Computed values

compound  system  functional  result
first intermediate in the aqueous cleavage of the Si-Si bond of Si(SiH3)3-SiH3 (a cluster model of silicon) by OH⁻ with N(CH3)4⁺  3 further explicit waters, etchant at 1 mol/L, its parts already together, associative path; at this point: adduct  ωB97M-V/SMD//B3LYP-D4  Wiberg index of the scissile Si–Si bond to the leaving group 0.97; IAO partial charge of the central Si 0.30 e; leaving Si atom charge (IAO) 0.36 e; WBI(Si–O, new bond) 0.44
the second transition state in the aqueous oxidation of the Si-Si bond of SiF3-SiH3 (a cluster model of silicon) by H2O2 with HCl  3 further explicit waters, etchant at 1 mol/L, its parts already together, multistep oxidation; at this point: 2 Si-O bonds form, Si-Si breaks and O-O breaks  ωB97M-V/SMD//B3LYP-D4  Wiberg index of the scissile Si–Si bond to the leaving group 0.74; IAO partial charge of the central Si 1.72 e; leaving Si atom charge (IAO) 0.32 e; Wiberg bond order (WBO) of the forming silicon–oxygen bond 0.04